compound  symmetry  functional  remark  energy of mixing from SrO and BaO in the Fm-3m structure [meV/atom]
ordered Ba0.5Sr0.5O  #123  DFT-PBEsol  doubtful: the cell and its end members may not have kept one structure  43.14
ordered Ba0.75Sr0.25O  #221  rSCAN  doubtful: it includes the strain energy of another functional's geometry  39.93